## model structure 4 for the SiO2-on-Si(001) system, Si atom (bonded to 1 F at 1.57 Å and 3 O at 1.62 to 1.64 Å; bonded to the added F; 3.8 Å into the amorphous SiO2 from the interface) at a Si dangling bond (backed by three O) with added F (charge 0; 4.0 Å into the amorphous SiO2 from the interface) in a stack
HSE06 ΔSCF results
remark: atoms' shifts narrowly missed their lab check; one small model of the interface; the frozen core made Si's shifts 12% too large in test molecules
EB(Si 2p, with defect) − EB(Si 2p, same atom without defect): 0.93 eV

## nitrided SiO2 on the (0001) and (000-1) faces of 4H-SiC, Si atom (bonded to 3 O at 1.65 to 1.66 Å and 1 Si at 2.58 Å; 1.6 Å from the defect's centre; 5.2 Å into the amorphous SiO2 from the interface at the Si face (0001) of 4H-SiC) at an O vacancy (charge 0; 3.9 Å into the amorphous SiO2 from the interface at the Si face (0001) of 4H-SiC) in a stack
r2SCAN ΔSCF on HSE06 geometries results
remark: atoms' shifts narrowly missed their lab check; one small model of the interface; the frozen core made Si's shifts 12% too large in test molecules
EB(Si 2p, with defect) − EB(Si 2p, same atom without defect): -0.93 eV